Calculated properties

[r²SCAN] Pd2ZnAl2 (P-3m1): net moment = 0.00 μB/atom
[r²SCAN] BaMn2O3 (Immm): net moment = 0.00 μB/atom
[r²SCAN] Pt8In2B (P4/mmm): calculated band gap = 0.00 eV
[r2SCAN+U] Mg3Ni2Ga2O8 (C2/m): calculated band gap = 3.45 eV
[r2SCAN+U] KNi4F12 (R-3): volume = 12.2 Å³/atom
[r²SCAN] NaAu3Sn2 (C2/c): volume = 26.9 Å³/atom
[PBE] Na3MnO4 (Pmn2_1): net moment = 0.00 μB/atom
[r²SCAN] RhGeO4 (I4_1md): largest atomic moment = 0.47 μB, magnetisation = 0.20 T, size of the spin polarisation at Fermi level = 75 %, lead of parallel spins over the best other order = 7 meV per magnetic atom
[r²SCAN] K3BaRhO5 (P1): energy of formation = -1.53 eV/atom
[PBE] Os2Al3 (I4/mmm): density = 10.98 g/cm³, energy above competing phases = 20 meV/atom, cohesive energy = 5.89 eV/atom, states at Fermi level = 0.35 per eV per atom
[r2SCAN+U] Al8V5O20(PO4)3 (P1): volume = 17.1 Å³/atom
[r²SCAN] Ar2KRuF6 (Fm-3m): largest atomic moment = 1.62 μB, magnetisation = 0.00 T, lead of parallel spins over the best other order = 0.0 meV per magnetic atom
[r²SCAN] PbLuO2F (Pnma): density = 8.73 g/cm³, energy above competing phases = 26 meV/atom, cohesive energy = 5.70 eV/atom
[PBE] Cr2SbPSe6 (Pmn2_1): energy of formation = -0.33 eV/atom
[PBE+U] Ni(OH)F (Pmn2_1): largest atomic moment = 1.72 μB, magnetisation = 0.00 T, lead of parallel spins over the best other order = -15 meV per magnetic atom
[PBE] Rb2Pd3S4 (Fmmm): calculated least direct gap = 1.25 eV
[r²SCAN] Na3Fe4O8 (R-3m): net moment = 0.07 μB/atom
[r²SCAN] MgZrIr2 (Fm-3m): net moment = 0.00 μB/atom
[r2SCAN+rVV10] CsSrHgSb (F-43m): volume = 36.7 Å³/atom
[HSE06] WSe4 (C2/c): calculated band gap = 0.00 eV
[DD-r2SCANH] NaB2F7 (C2): excess of the least direct gap over the band gap by DD-r2SCANH = 0.01 eV
[r²SCAN] Dy4Ir7Sn6 (Im-3m): energy of formation = -0.78 eV/atom
[r2SCAN+rVV10] K2FeAuI6 (P21/c): largest atomic moment = 3.81 μB, magnetisation = 0.00 T, lead of parallel spins over the best other order = -20 meV per magnetic atom
[r2SCAN+rVV10] SrSO4·H2O (C2/c): density = 2.70 g/cm³, energy above competing phases = 85 meV/atom, cohesive energy = 4.59 eV/atom